[r²SCAN on r²SCAN+rVV10 geometries] amorphous Al3O3N, one N2 molecule (remark: not checked against measurements; a learned potential made the glass; for the intact gas, which may also react with the glass; in some cells the gas is partly an ion, which semilocal DFT favours, or one of the path's saddles is unconfirmed, so the barrier may be too low, or a lower path may be missing): median permeation barrier over 5 cells (highest point on the lowest-barrier path through the glass, relative to the free gas) = 5.25 eV, migration barrier from the lowest-energy site to the highest saddle point on the most favorable path through the glass, median across 5 simulation cells = 3.14 eV
[rev-vdW-DF2 on r²SCAN+rVV10 geometries] non-crystalline Ga₂O₃, one Kr atom, at one cell's bottleneck, in a ring of 6 Ga and 6 O atoms, centred 1.96 Å from the nearest atom of the undisturbed glass, closest contact Kr to O 2.52 Å (remark: not checked against measurements; a learned potential made the glass; bonds of the glass change; the barrier is only a lower bound for its path; a lower path may be missing): bottleneck energy of the easiest permeation path through the glass, relative to the permeant in vacuum = 4.79 eV, migration barrier from the lowest-energy site to the highest saddle point on the most favorable path through the glass = 3.38 eV
[PBE0-D3(BJ) on r²SCAN+rVV10 geometries] non-crystalline Hf₂Si₂O₅N₂, one Ar atom (remark: not checked against measurements; a learned potential made the glass; in some cells what the saddle joins is unconfirmed, or the top is approximate, as no saddle converged): median permeation barrier over 5 cells (highest point on the lowest-barrier path through the glass, relative to the free gas) = 3.51 eV
[rev-vdW-DF2 on r²SCAN+rVV10 geometries] non-crystalline ZrSiO₄, one Ne atom, at one cell's bottleneck, in a ring of 2 Zr, 3 Si and 5 O atoms, centred 1.86 Å from the nearest atom of the undisturbed glass, closest contact Ne to O 2.29 Å (remark: not checked against measurements; a learned potential made the glass): bottleneck energy of the easiest permeation path through the glass, relative to the permeant in vacuum = 1.40 eV, migration barrier from the lowest-energy site to the highest saddle point on the most favorable path through the glass = 1.35 eV